Calculated properties

At the DFT (r2SCAN) level, V4FeS8 (P6_3/mmc, #194) shows an electric field gradient V_zz at Fe of 11.7 ×10²¹ V/m² and a η of the EFG at Fe of 0.97.
According to DFT (r2SCAN), YNaTe4O10 (P4_2/nbc, #133) has an electric field gradient V_zz at Te of -51.6 ×10²¹ V/m² and a η of the EFG at Te of 0.64.
At the DFT (r2SCAN) level, Pd2SrSb (Pnma, #62) shows an electric field gradient V_zz at Sr of 1.97 ×10²¹ V/m², a η of the EFG at Sr of 0.27, an absolute value of the nuclear quadrupole coupling constant of strontium of 14.5 MHz, a Sr NQR frequency ν_NQR (highest line) of 2.41 MHz, an electric field gradient V_zz at Pd of 7.36 ×10²¹ V/m² and a η of the EFG at Pd of 0.86.
According to DFT (r2SCAN), Ba2BiRuO6 (P63/mmc) has an electric field gradient V_zz at Bi of -16.2 ×10²¹ V/m², a η of the EFG at Bi of 0.00, an absolute value of the nuclear quadrupole coupling constant of bismuth of 166 MHz, a Bi NQR frequency ν_NQR (highest line) of 27.6 MHz, an electric field gradient V_zz at Ru of 0.72 ×10²¹ V/m² and a η of the EFG at Ru of 0.12.
According to DFT (r2SCAN), Sc5NS4 (I4/mmm, #139) has an electric field gradient V_zz at N of -3.99 ×10²¹ V/m², a η of the EFG at N of 0.00, an absolute value of the nuclear quadrupole coupling constant of nitrogen of 1.97 MHz and a N NQR frequency ν_NQR (highest line) of 1.48 MHz.
According to DFT (r2SCAN), La2Ni4SnP3 (P-4m2) has an electric field gradient V_zz at La of 5.89 ×10²¹ V/m², a η of the EFG at La of 0.97, an absolute value of the nuclear quadrupole coupling constant of lanthanum of 29.3 MHz, a La NQR frequency ν_NQR (highest line) of 5.65 MHz, an electric field gradient V_zz at Sn of -26.1 ×10²¹ V/m² and a η of the EFG at Sn of 0.00.
According to DFT (r2SCAN), In2CuPd9 (P4/mmm, #123) has an electric field gradient V_zz at Cu of 0.13 ×10²¹ V/m², a η of the EFG at Cu of 0.00, an absolute value of the nuclear quadrupole coupling constant of copper of 0.690 MHz, a Cu NQR frequency ν_NQR (highest line) of 0.345 MHz, an electric field gradient V_zz at In of -0.48 ×10²¹ V/m² and a η of the EFG at In of 0.00.
At the r2SCAN+U level, VMnNaO4 (Pnma, #62) shows an electric field gradient V_zz at Na of 1.23 ×10²¹ V/m², a η of the EFG at Na of 0.95, an absolute value of the nuclear quadrupole coupling constant of sodium of 3.10 MHz, a Na NQR frequency ν_NQR (highest line) of 1.77 MHz, an electric field gradient V_zz at Mn of 5.68 ×10²¹ V/m² and a η of the EFG at Mn of 0.71.
At the DFT (r2SCAN) level, PdNiSe3 (P2_1/m, #11) shows an electric field gradient V_zz at Ni of 4.91 ×10²¹ V/m², a η of the EFG at Ni of 0.28, an absolute value of the nuclear quadrupole coupling constant of nickel of 19.2 MHz and a Ni NQR frequency ν_NQR (highest line) of 9.74 MHz.
At the r2SCAN+rVV10 level, SrK4Cl6 (R-3c, #167) shows an electric field gradient V_zz at Sr of -0.27 ×10²¹ V/m², a η of the EFG at Sr of 0.00, an absolute value of the nuclear quadrupole coupling constant of strontium of 1.97 MHz, a Sr NQR frequency ν_NQR (highest line) of 0.329 MHz, an electric field gradient V_zz at Cl of 0.94 ×10²¹ V/m² and a η of the EFG at Cl of 0.65.
At the r2SCAN+rVV10 level, C15H13BrN2 (P-1, #2) shows an electric field gradient V_zz at Br of 73.0 ×10²¹ V/m², a η of the EFG at Br of 0.07, an absolute value of the nuclear quadrupole coupling constant of bromine of 545 MHz and a Br NQR frequency ν_NQR (highest line) of 273 MHz.
According to DFT (r2SCAN), PdCo4Hf5 (P4/mmm, #123) has an electric field gradient V_zz at Pd of -4.14 ×10²¹ V/m², a η of the EFG at Pd of 0.00, an absolute value of the nuclear quadrupole coupling constant of palladium of 66.1 MHz and a Pd NQR frequency ν_NQR (highest line) of 19.8 MHz.